First-principles data

CoNiW2Sb4 in No. 164 | PBEsol (remark: without LO-TO splitting) | highest-frequency Γ mode without LO–TO splitting 247 cm-1